DFT results

With DFT-HSE06, we obtain for the Pt$_{Si}$–S$_{Si}$ pair in diamond cubic silicon [Fd$\bar{3}$m, no. 227] (charge 0, spin 1, about C3v symmetry, nucleus: Pt with 3 Si at 2.32 to 2.33 Å and 1 S at 2.42 Å, part of the defect and with the most spin) (remark: transition-metal guests' couplings missed their lab check; the ground state is unsure; sensitive to the k-mesh; much of the isotropic part may be the PAW potential's error; rough, as it's sensitive to the k-mesh; the orbital term is left out, and may be large) an isotropic hyperfine interaction a$_{iso}$ with platinum-195 of -310 MHz.

Calculations on a Pt$_{Mg}$ center in magnesia (MgO) [Fm$\bar{3}$m, no. 225] (charge +1, spin 1/2, about D4h symmetry, nucleus: Pt with 6 O at 2.06 to 2.26 Å, part of the defect and with the most spin) with PBEsol on HSE06 geometries (remark: transition-metal guests' couplings missed their lab check; much of the isotropic part may be the PAW potential's error; the orbital term is left out, and may be large) yield an isotropic hyperfine interaction a$_{iso}$ with platinum-195 of 55.9 MHz.

With r2SCAN on HSE06 geometries, we obtain for interstitial Pt in zinc-blende GaAs [F-43m] (charge +1, spin 1/2, about C1 symmetry, nucleus: Pt with 3 As at 2.36 to 2.62 Å and 3 Ga at 2.43 to 2.73 Å, part of the defect, 2.36 Å from the atom with the most spin) (remark: transition-metal guests' couplings missed their lab check; much of the isotropic part may be the PAW potential's error; the orbital term is left out, and may be large; in a test radical the isotropic part was over 25% off the all-electron value) an isotropic hyperfine interaction a$_{iso}$ with platinum-195 of -334 MHz.